1. 1L Ga₂SSe₂ (α-In₂Se₃ prototype, bottom→top S-Ga-Se-Ga-Se), the polar form is the one with its fourfold metal below, in a form that is polar, but stacked as AbBaC, on the polar form's lattice: LDA (remark: not checked against measurements; the gap closes away from the polar form, so it's sensitive to the k-mesh) energy relative to the polar form 6.26 meV per 5-atom cell
2. α-In₂Se₃-type monolayer AlInS₃ (S-Al-S-In-S, bottom to top), the polar form is the one with its fourfold metal below, in a form with sixfold metals and the middle anion centred (AbCaB), on its own relaxed lattice: r2SCAN (remark: not checked against measurements) energy relative to the polar form 310.20 meV per 5-atom cell
3. monolayer Al₂SeTe₂ in the α-In₂Se₃ structure with atomic sequence Te–Al–Se–Al–Te from bottom to top, in a form that is polar, but stacked as AbBaC, on the polar form's lattice: PBEsol (remark: not checked against measurements; the gap closes away from the polar form, so it's sensitive to the k-mesh) energy relative to the polar form 18.17 meV per 5-atom cell
4. an α-In2Se3-type monolayer of In2SeTe2 (Te-In-Se-In-Te from the bottom), in a form with sixfold metals and the middle anion centred (AbCaB), on its own relaxed lattice: r2SCAN+rVV10 (remark: not checked against measurements) energy relative to the polar form 275.89 meV per 5-atom cell
5. α-In₂Se₃-type Al₂Se₂Te monolayer ordered Se-Al-Se-Al-Te upward, the polar form is the one with its fourfold metal below, in the reversed form with its fourfold metal above, on the polar form's lattice: PBEsol (remark: not checked against measurements; the gap closes away from the polar form, so it's sensitive to the k-mesh) energy relative to the polar form 79.00 meV per 5-atom cell
6. monolayer In₂Se₂Te in the α-In₂Se₃ structure with atomic sequence Se–In–Te–In–Se from bottom to top, in a form with sixfold metals and the middle anion off-centre, on its own relaxed lattice: PBEsol (remark: not checked against measurements; rough, as the gap is nearly or fully closed; the gap closes away from the polar form, so it's sensitive to the k-mesh) energy relative to the polar form -96.36 meV per 5-atom cell